Calculations on the reaction Ni(CH2CHCH2)(Cp)* → Ni(CH2CHCH2)* + (Cp)* on Si-terminated NiSi2(111) precovered with 15.6 Ni per nm² (1.15 nm² cell) with harmonic transition-state theory on rev-vdW-DF2 (remark: this method missed its lab check on clean surfaces' barriers; close to its periodic image, so may depend on the cell's size; may be too fast, as any rise to the separated fragments isn't counted) yield a 200 °C forward rate constant, log10(k/s⁻¹) of 11.2, a 300 °C forward rate constant, log10(k/s⁻¹) of 11.6, a 400 °C forward rate constant, log10(k/s⁻¹) of 11.9 and a reactive sticking coefficient at 300 °C (log10) of 0.0. With harmonic transition-state theory on RPBE//rev-vdW-DF2, we obtain for the reaction Al(CH3CH(CH2)CH3)3Cl* + NiCl* → Al(CH3CH(CH2)CH3)2Cl* + Ni(CH3CH(CH2)CH3)Cl* on Al-terminated Ni2Al3(10-11) (remark: the saddle is only one stage's, and another may be higher; DFT didn't follow the whole path; the saddle is mainly another motion than the bond's breaking) a log₁₀(k1/s⁻¹), forward step, per site with θ = 1 for each adsorbed reactant, T = 200 °C of 4.2, a log₁₀(k1/s⁻¹), forward step, per site with θ = 1 for each adsorbed reactant, T = 300 °C of 5.6, a log₁₀(k1/s⁻¹), forward step, per site with θ = 1 for each adsorbed reactant, T = 400 °C of 6.7 and a log10(k_rev/s⁻¹) at 300 °C, per site at unit coverages of 2.6.